Simulation summary

(2×1) Si(100) with one fluorine atom chemisorbed on each atom of the surface dimers, etch step (*Si)SnF3 + HF(g) → *SiH + SnF4(g) (HF breaking the last Sn-Si back bond; once the site has reacted with 2 F2; Sn in place of the reacting Si atom), cell area 1.18 nm² / r2SCAN+rVV10 (remark: its k-points omit Γ, so the gap may be too wide) / calculated gap of the thin slab with its surface states (before the step) 1.63 eV / calculated gap of the thin slab with its surface states (at the transition state) 1.60 eV
Si0.5Ge0.5(100)-(2×1), with one Cl on each dimer atom, etch step (*Ge)2(*SiCl)GeCl + Cl2(g) → (*Ge)2GeCl2 + *SiCl2 (Cl2 breaking the Ge-Si dimer bond), at the Ge that starts bonded to Cl at 2.16, Ge at 2.44, Ge at 2.45 and Si at 2.47 Å, whose 2.47 Å bond breaks, 1.22 nm² cell / HSE06-D3(BJ)//r2SCAN+rVV10 (remark: a state is metallic, and so sensitive to the k-mesh; its electronic state is in doubt; its k-points omit Γ, so the gap may be too wide; one random arrangement of the alloy) / calculated gap of the thin slab with its surface states (at the transition state) 0.00 eV
amorphous Si₃N₄ slab bearing 4.3 NH₂ and 4.3 NH per square nanometer of surface, etch step (*N)3Si(NH2) + HF(g) + H2O(g) → (*N)3SiF + H2O(g) + NH3(g) (HF replacing NH2, with H2O as the proton's relay), at the Si atom initially coordinated to four N atoms at 1.72, 1.75, 1.77 and 1.77 Å, breaking the 1.72 Å bond, 1.16 nm² supercell / HSE06-D3(BJ)//r2SCAN+rVV10 (remark: one patch of a glass that a learned potential made; one site of one small amorphous model; the surface is metastable, as it has a lower form) / calculated gap of the thin slab with its surface states (before the step) 4.34 eV / highest occupied level of the slab (before the step, relative to vacuum) -5.17 eV / lowest unoccupied level of the slab (before the step, relative to vacuum) -0.83 eV
H-covered GaP(001)-2×2, reaction InCH3(g) → InCH3* (adsorption of a growth species), one H on each dimer, 1.18 nm² cell / HSE06-D3(BJ)//r2SCAN+rVV10 (remark: its k-points omit Γ, so the gap may be too wide) / calculated gap of the thin slab with its surface states (before adsorption) 2.46 eV / highest occupied level of the slab (before adsorption, relative to vacuum) -5.35 eV / lowest unoccupied level of the slab (before adsorption, relative to vacuum) -2.90 eV / calculated gap of the thin slab with its surface states (with the molecule adsorbed) 2.04 eV / highest occupied level of the slab (with the molecule adsorbed, relative to vacuum) -5.03 eV / lowest unoccupied level of the slab (with the molecule adsorbed, relative to vacuum) -2.98 eV
F-covered 4H-SiC(0001) with one adatom bound to each topmost Si, etch step (*C)3SiF + H(g) → (*C)2SiHF + *C• (H• breaking the Si-C back bond, from the Si side), cell area 0.98 nm² / HSE06-D3(BJ)//r2SCAN+rVV10 (remark: on the hexagonally stacked one of this polytype's two terraces) / calculated gap of the thin slab with its surface states (before the step) 3.38 eV / highest occupied level of the slab (before the step, relative to vacuum) -9.10 eV / lowest unoccupied level of the slab (before the step, relative to vacuum) -5.72 eV / calculated gap of the thin slab with its surface states (at the transition state) 2.23 eV / calculated gap of the thin slab with its surface states (with the products adsorbed) 2.26 eV
pristine monoclinic ZrO₂(001), etch step HBr(g) → Br (on 2 Zr) + H (on 1 O) (HBr splitting its H-Br bond, starting over Zr and O), cell area 1.07 nm² / HSE06-D3(BJ)//r2SCAN+rVV10 (remark: the surface is metastable, as it has a lower form) / calculated gap of the thin slab with its surface states (before the step) 5.05 eV / highest occupied level of the slab (before the step, relative to vacuum) -8.05 eV / lowest unoccupied level of the slab (before the step, relative to vacuum) -3.00 eV / calculated gap of the thin slab with its surface states (with the products adsorbed) 4.65 eV
low-cristobalite SiO₂(101) carrying 4.9 single (Q³) SiOH groups per 100 Å², reaction O-SiH3* + H → O-SiH2* + H2 (hydrogen abstraction by a radical; following O-H* + SiH3(NiPr2) → O-SiH3* + HNiPr2; the grafted Si is bonded to one O of the surface), cell area 1.63 nm² / HSE06-D3(BJ)//r2SCAN+rVV10 / calculated gap of the thin slab with its surface states (before the step) 7.51 eV / highest occupied level of the slab (before the step, relative to vacuum) -8.85 eV / lowest unoccupied level of the slab (before the step, relative to vacuum) -1.34 eV / calculated gap of the thin slab with its surface states (at the transition state) 5.38 eV / calculated gap of the thin slab with its surface states (after the step, with any gaseous product gone) 3.01 eV / highest occupied level of the slab (after the step, with any gaseous product gone, relative to vacuum) -6.06 eV
amorphous Si2N2O with 1.7 NH2, 3.4 OH and 3.4 NH per nm², etch step (*NH)2(*O)Si(OH) + HF(g) + H2O(g) → (*NH)(*O)SiF(OH) + *NH2 + H2O(g) (HF breaking the Si-N back bond, with H2O as the proton's relay), at the Si that starts bonded to O at 1.62, O at 1.66, N at 1.70 and N at 1.73 Å, whose 1.73 Å bond breaks, 1.18 nm² cell / HSE06-D3(BJ)//r2SCAN+rVV10 (remark: one patch of a glass that a learned potential made; one site of one small amorphous model; the surface is metastable, as it has a lower form) / calculated gap of the thin slab with its surface states (before the step) 5.19 eV / highest occupied level of the slab (before the step, relative to vacuum) -6.25 eV / lowest unoccupied level of the slab (before the step, relative to vacuum) -1.06 eV
bare rutile SnO₂(110) slab, etch step CH3F(g) → CH3 (on 1 O) + F (on 1 Sn) (CH3F breaking its C-F bond), cell area 1.29 nm² / HSE06-D3(BJ)//r2SCAN+rVV10 (remark: sensitive to the slab's thickness) / calculated gap of the thin slab with its surface states (before the step) 2.39 eV / highest occupied level of the slab (before the step, relative to vacuum) -8.66 eV / lowest unoccupied level of the slab (before the step, relative to vacuum) -6.28 eV / calculated gap of the thin slab with its surface states (at the transition state) 2.42 eV / calculated gap of the thin slab with its surface states (with the products adsorbed) 2.41 eV
Ge(110) with a single hydrogen atom chemisorbed on each first-layer germanium atom, etch step (*Ge)(*GeH)2GeH + H2O(g) + H2O(g) → (*Ge)(*GeH)2Ge(OH) + H2(g) + H2O(g) (H2O replacing H, with a second H2O as the proton's relay), cell area 1.36 nm² / HSE06-D3(BJ)//r2SCAN+rVV10 (remark: its k-points omit Γ, so the gap may be too wide) / calculated gap of the thin slab with its surface states (before the step) 2.47 eV / highest occupied level of the slab (before the step, relative to vacuum) -5.15 eV / lowest unoccupied level of the slab (before the step, relative to vacuum) -2.68 eV / calculated gap of the thin slab with its surface states (at the transition state) 2.36 eV / calculated gap of the thin slab with its surface states (after the step, with any gaseous product gone) 2.47 eV / highest occupied level of the slab (after the step, with any gaseous product gone, relative to vacuum) -5.30 eV
H-covered AlN(0001)-2×2 with N adatoms, neutral P atom on N's site, cell area 1.00 nm² / HSE06-D3(BJ)//r2SCAN+rVV10 (remark: its k-points omit Γ, so the gap may be too wide) / calculated gap of the thin slab with its surface states (with P in the fourth atomic layer) 4.30 eV / highest occupied level of the slab (with P in the fourth atomic layer, relative to vacuum) -6.09 eV / lowest unoccupied level of the slab (with P in the fourth atomic layer, relative to vacuum) -1.79 eV / calculated gap of the thin slab with its surface states (with P in the sixth atomic layer) 4.60 eV / highest occupied level of the slab (with P in the sixth atomic layer, relative to vacuum) -6.37 eV / lowest unoccupied level of the slab (with P in the sixth atomic layer, relative to vacuum) -1.77 eV
H-covered Si(001)-2×1, strained by −3.0% in its plane, neutral Sn atom on Si's site, 2.22 nm² cell / HSE06-D3(BJ)//r2SCAN+rVV10 (remark: its k-points omit Γ, so the gap may be too wide) / calculated gap of the thin slab with its surface states (with Sn in the sixth atomic layer) 1.52 eV / highest occupied level of the slab (with Sn in the sixth atomic layer, relative to vacuum) -5.08 eV / lowest unoccupied level of the slab (with Sn in the sixth atomic layer, relative to vacuum) -3.56 eV / calculated gap of the thin slab with its surface states (with Sn in the ninth atomic layer) 1.51 eV / highest occupied level of the slab (with Sn in the ninth atomic layer, relative to vacuum) -5.08 eV / lowest unoccupied level of the slab (with Sn in the ninth atomic layer, relative to vacuum) -3.57 eV